Computed values

Ti5Sn3 in P63/mcm, No. 193; derived from the Boltzmann equation for a metal (on r2SCAN's electron-phonon coupling, with PBEsol's spin-orbit correction); phonon-limited resistivity–density product at 300 K: 620.3 μΩ cm g/cm³